{"compound": "VPuNaCl6", "space_group": "P-31c, trigonal", "method": "r²SCAN+U+rVV10", "Pu spin moment magnitude (with SOC) [μB]": 4.55, "V spin moment magnitude (with SOC) [μB]": 2.48, "total spin moment M_spin with spin–orbit coupling (SOC) [μB per formula unit]": 3.00}
{"compound": "UTeO5 (uranyl tellurite)", "space_group": "Pbcm, orthorhombic", "method": "r²SCAN shifted to the HSE06 gap+SOC", "refractive index along the a axis at 589 nm": 2.13, "index of refraction along b at a wavelength of 589 nm": 2.11, "real part of the refractive index for E ∥ c at 589 nm": 2.24, "expt.": "UTeO5 (schmitterite, Pca21): refractive index = 2.05 (at 589 nm, middle principal value)"}
{"compound": "PtPdMnO6", "space_group": "P-31c, trigonal", "method": "DFT-r2SCAN", "O 2p orbital occupancy per atom": 4.8, "mean energy of the filled oxygen 2p states measured from the valence band edge [eV]": -3.97}
{"compound": "Ti2CeNaO6", "space_group": "R32, rhombohedral", "method": "DFT-HSE06", "calculated energy gap [eV]": 2.08}